DFT results

clean TiN(100) slab, surface N atom (bonded to 5 Ti, and to Si of the adsorbate; 0.1 Å above the adsorbate-free surface's top heavy atom) beside the adsorbed product of the step SiH3(NSi2H6) → SiH3* + NSi2H6*, adsorbed at an areal density of 0.86/nm² | r2SCAN+rVV10 (remark: the program warned about the relaxation's electronic state; the product may have lower forms) | shortest N-Ti bond distance: 2.23 Å | longest N–Ti bond length: 2.27 Å | nitrogen–silicon bond distance to the adsorbate: 1.73 Å